{"compound": "gaseous LaCl3(C2H4)⁺", "system": "doublet, cation of: trichloro(ethylene)lanthanum", "method": "ωB97X-D3(BJ)", "shortest La-Cl distance (center to ligand) [Å]": 2.526, "longest La-Cl distance (center to ligand) [Å]": 2.740, "shortest La-C distance (center to ligand) [Å]": 3.873, "longest La-C distance (center to ligand) [Å]": 3.905, "smallest C2H4-La-Cl angle [degrees]": 40, "largest C2H4-La-Cl angle [degrees]": 77}
{"compound": "gaseous LaCl2(SMe)", "system": "name: dichloro(methanethiolato)lanthanum", "method": "ωB97X-D3(BJ)", "shortest La-Cl distance (center to ligand) [Å]": 2.601, "longest La-Cl distance (center to ligand) [Å]": 2.619, "La-S distance [Å]": 2.645, "Cl-La-Cl angle [degrees]": 121, "smallest Cl-La-S angle [degrees]": 118, "largest Cl-La-S angle [degrees]": 121}